First-principles data

Calculations on the reaction BO(g) + e⁻ → B⁺(g) + O⁻(g) + e⁻ with ωB97M-V//ωB97X-D3(BJ) (remark: not checked against measurements) yield a thermochemical threshold energy at 0 K of 15.04 eV.
With PBE0-D3(BJ)//ωB97X-D3(BJ), we obtain for the gas-phase ion-pair formation e⁻ + tBu-amd → CH3C(N)NC(CH3)3⁻ + tBu⁺ + e⁻ (parent molecule: the neutral radical of the N,N'-di-tert-butylacetamidinato ligand) (remark: not checked against measurements) a thermochemical threshold energy at 0 K of 7.58 eV.
Calculations on the gas-phase dissociative electron attachment e⁻ + Al(allyl) → Al⁻ + allyl with CCSD(T)//ωB97X-D3(BJ) (remark: not checked against measurements) yield a thermochemical threshold energy at 0 K of 2.22 eV.
With ωB97M-V//ωB97X-D3(BJ), we obtain for the gas-phase dissociative electron attachment e⁻ + GeMeBr2 → GeMeBr + Br⁻ (remark: not checked against measurements) a thermochemical threshold energy at 0 K of -1.29 eV.
With ωB97M-V//ωB97X-D3(BJ), we obtain for dissociative electron capture by gaseous Ru(CO)2(N2) to form the Ru(CO)(N2)⁻ anion and neutral CO (remark: not checked against measurements) a thermochemical threshold energy at 0 K of 0.48 eV.
With PBE0-D3(BJ)//ωB97X-D3(BJ), we obtain for dissociative electron attachment to gas-phase ZrH3 yielding ZrH2⁻ + H (remark: not checked against measurements) a thermochemical threshold energy at 0 K of 2.33 eV.
With r2SCAN-D4//ωB97X-D3(BJ), we obtain for the gas-phase DEA channel Ge(GeH3)Cl3 + e⁻ → GeCl3 + GeH3⁻ (remark: not checked against measurements) a thermochemical threshold energy at 0 K of 1.12 eV.
Calculations on the electron-induced heterolytic cleavage CoOI2 → CoOI⁺ + I⁻ with isomerization of the cation in the gas phase with ωB97M-V//ωB97X-D3(BJ) (remark: not checked against measurements; a ground state's spin is unsure) yield a thermochemical threshold energy at 0 K of 6.90 eV.
Calculations on the gas-phase dissociative electron attachment e⁻ + PMe2(NCO) → PMe(NCO) + CH3⁻ with CCSD(T)//ωB97X-D3(BJ) (remark: not checked against measurements) yield a thermochemical threshold energy at 0 K of 2.99 eV.
With PBE0-D3(BJ)//ωB97X-D3(BJ), we obtain for the gas-phase ion-pair dissociation e⁻ + AsF3 → AsF2⁺ + F⁻ + e⁻ (remark: not checked against measurements) a thermochemical threshold energy at 0 K of 10.76 eV.
Calculations on dissociative electron attachment to gas-phase VOF yielding VF⁻ + O with PBE0-D3(BJ)//ωB97X-D3(BJ) (remark: not checked against measurements) yield a thermochemical threshold energy at 0 K of 5.39 eV.
Calculations on the Ta(O)H + O⁻ channel of DEA to gaseous TaO2H with B2GP-PLYP-D3(BJ)//ωB97X-D3(BJ) (remark: not checked against measurements; a ground state's spin is unsure) yield a thermochemical threshold energy at 0 K of 6.02 eV.
With B2GP-PLYP-D3(BJ)//ωB97X-D3(BJ), we obtain for the gas-phase DEA channel C2F5CN + e⁻ → CF2CN + CF3⁻ (parent molecule: pentafluoropropionitrile) (remark: not checked against measurements) a thermochemical threshold energy at 0 K of 1.98 eV.
Calculations on GeI3⁺ formation from gas-phase GeClI3 (e⁻ + GeClI3 → GeI3⁺ + Cl + 2e⁻) with r2SCAN-D4//ωB97X-D3(BJ) (remark: not checked against measurements) yield a thermochemical threshold energy at 0 K of 11.05 eV.
With PBE0-D3(BJ)//ωB97X-D3(BJ), we obtain for the gas-phase dissociative ionization e⁻ + OsMe → Os + CH3⁺ + 2 e⁻ (remark: not checked against measurements) a thermochemical threshold energy at 0 K of 12.61 eV.
With B2GP-PLYP-D3(BJ)//ωB97X-D3(BJ), we obtain for the gas-phase DI process e⁻ + Mg(CF3)2 → 2e⁻ + Mg(CF3)⁺ + CF3 (remark: not checked against measurements) a thermochemical threshold energy at 0 K of 10.24 eV.
Calculations on dissociative electron capture by gaseous FeH(CO)2 to form the FeH(CO)⁻ anion and neutral CO with CCSD(T)//ωB97X-D3(BJ) (remark: not checked against measurements; a ground state's spin is unsure) yield a thermochemical threshold energy at 0 K of -0.43 eV.
With r2SCAN-D4//ωB97X-D3(BJ), we obtain for the gas-phase dissociative ionization e⁻ + BCl3(NHMe2) → BCl2(NHMe2)⁺ + Cl + 2 e⁻ (remark: not checked against measurements) a thermochemical threshold energy at 0 K of 10.16 eV.
With ωB97M-V//ωB97X-D3(BJ), we obtain for the gas-phase dissociative ionization e⁻ + InMe(CF3) → In(CF3) + CH3⁺ + 2 e⁻ (remark: not checked against measurements) a thermochemical threshold energy at 0 K of 10.71 eV.
Calculations on electron ionization of gaseous CaH with loss of a neutral hydrogen atom to leave Ca⁺ + 2e⁻ with CCSD(T)//ωB97X-D3(BJ) (remark: not checked against measurements) yield a thermochemical threshold energy at 0 K of 7.76 eV.
With PBE0-D3(BJ)//ωB97X-D3(BJ), we obtain for the gas-phase dissociative electron attachment e⁻ + CF3CH=CHCF3 → CF3CHCH + CF3⁻ (parent molecule: (E)-1,1,1,4,4,4-hexafluoro-2-butene) (remark: not checked against measurements) a thermochemical threshold energy at 0 K of 2.99 eV.
With B2GP-PLYP-D3(BJ)//ωB97X-D3(BJ), we obtain for the gas-phase dissociative ionization e⁻ + Htriaz → (CH3)2CHNN + NHiPr⁺ (rearranged) + 2 e⁻ (parent molecule: 1,3-diisopropyltriazene) (remark: this method's mean absolute error is over its lab check's limit) a thermochemical threshold energy at 0 K of 6.71 eV.
With PBE0-D3(BJ)//ωB97X-D3(BJ), we obtain for the gas-phase dissociative electron attachment e⁻ + Al(CH2Ph)Cl2 → AlCl2⁻ + CH2Ph (remark: not checked against measurements) a thermochemical threshold energy at 0 K of 0.64 eV.
Calculations on the gas-phase dissociative ionization e⁻ + n-C3F7OCH3 → C2F5 + CH3OCF2⁺ + 2 e⁻ (parent molecule: heptafluoropropyl methyl ether) with r2SCAN-D4//ωB97X-D3(BJ) yield a thermochemical threshold energy at 0 K of 10.86 eV.
With ωB97M-V//ωB97X-D3(BJ), we obtain for the gas-phase dissociative electron attachment e⁻ + SiCl3(OSiMe3) → SiCl2(OSiMe3) + Cl⁻ (remark: not checked against measurements) a thermochemical threshold energy at 0 K of 1.32 eV.
With PBE0-D3(BJ)//ωB97X-D3(BJ), we obtain for WOBr2⁺ formation from gas-phase WO2Br2 (e⁻ + WO2Br2 → WOBr2⁺ + O + 2e⁻) (remark: not checked against measurements) a thermochemical threshold energy at 0 K of 15.36 eV.
With r2SCAN-D4//ωB97X-D3(BJ), we obtain for the gas-phase dissociative ionization e⁻ + GeF4(NCMe) → GeF4⁺ + MeCN + 2 e⁻ (NCMe: acetonitrile) (remark: not checked against measurements) a thermochemical threshold energy at 0 K of 14.65 eV.
With r2SCAN-D4//ωB97X-D3(BJ), we obtain for the gas-phase dissociative electron attachment e⁻ + NiCp(OH) → NiCp + OH⁻ (remark: not checked against measurements) a thermochemical threshold energy at 0 K of 2.73 eV.
Calculations on CF2CFO⁺ formation from gas-phase CF3COF (e⁻ + CF3COF → CF2CFO⁺ + F + 2e⁻) (parent molecule: trifluoroacetyl fluoride) with B2GP-PLYP-D3(BJ)//ωB97X-D3(BJ) (remark: this method's mean absolute error is over its lab check's limit) yield a thermochemical threshold energy at 0 K of 14.42 eV.
Calculations on the gas-phase dissociative electron attachment e⁻ + Hf(O)H2 → Hf(O)H⁻ + H with CCSD(T)//ωB97X-D3(BJ) (remark: not checked against measurements) yield a thermochemical threshold energy at 0 K of 1.33 eV.
Calculations on the gas-phase dissociative ionization e⁻ + IrMe(CO)2 → IrMe(CO)⁺ + CO + 2 e⁻ with CCSD(T)//ωB97X-D3(BJ) (remark: not checked against measurements) yield a thermochemical threshold energy at 0 K of 9.98 eV.
Calculations on the gas-phase dissociative ionization e⁻ + SiMe3(Me-amd) → SiMe2(Me-amd)⁺ + CH3 + 2 e⁻ (Me-amd: N,N'-dimethylacetamidinato) with B2GP-PLYP-D3(BJ)//ωB97X-D3(BJ) (remark: not checked against measurements) yield a thermochemical threshold energy at 0 K of 7.48 eV.